{"formula": "Ag₂Pd₃Te₈", "sg": "C2/m", "xc": "r2SCAN+rVV10", "mean Bader basin volume (Ag) [Å³]": 20.9, "mean Bader basin volume (Pd) [Å³]": 18.5, "mean Bader basin volume (Te) [Å³]": 30.0}